Computed values

## Y4MnFeZn2C2 in I4/mmm, No. 139
PBEsol+SOC results
electronic DOS in a window of about ±0.4 eV centered on the Fermi energy: 0.619 states/eV per atom
largest local magnetic moment (spin contribution): 0.882 μB
highest atom-resolved orbital moment m_L in absolute value: 0.032 μB

## Ba2TiMn3As4O2 in Fmmm, No. 69
PBEsol results
remark: not the ground state
electronic DOS in a window of about ±0.4 eV centered on the Fermi energy: 0.562 states/eV per atom
spin polarisation of the electronic states near the Fermi level: -15.48 %
VRH shear modulus G: 41.49 GPa
VRH Young's modulus: 105.1 GPa
maximum zone-centre vibrational frequency of the computational cell: 563.1 cm^-1
largest local magnetic moment (spin contribution): 2.750 μB

## MgYPdSi2 in F222, No. 22
WC results
electronic DOS in a window of about ±0.4 eV centered on the Fermi energy: 0.242 states/eV per atom

## Sr6Ag3AlSn2 in C2, No. 5, +2% uniaxial deformation along [001]
PBEsol results
electronic DOS in a window of about ±0.4 eV centered on the Fermi energy: 0.744 states/eV per atom
energy difference ΔE with respect to the unstrained lattice: 1.462 meV atom⁻¹
uniaxial stress σ (positive in tension): 0.574 GPa

## MgCuZn2Se4 in I-42m, No. 121
LDA results
electronic DOS in a window of about ±0.4 eV centered on the Fermi energy: 0.545 states/eV per atom

## La3Y3Zn3Mg2Al in Imm2, No. 44
HSEsol results
electronic DOS in a window of about ±0.4 eV centered on the Fermi energy: 0.743 states/eV per atom

## Ag2Sn in Cmcm, No. 63
r²SCAN results
electronic DOS in a window of about ±0.4 eV centered on the Fermi energy: 0.272 states/eV per atom
maximum zone-centre vibrational frequency of the computational cell: 144.0 cm^-1

## BaAu2Si2 in Fmmm, No. 69
PBEsol results
electronic DOS in a window of about ±0.4 eV centered on the Fermi energy: 0.379 states/eV per atom
maximum zone-centre vibrational frequency of the computational cell: 311.6 cm^-1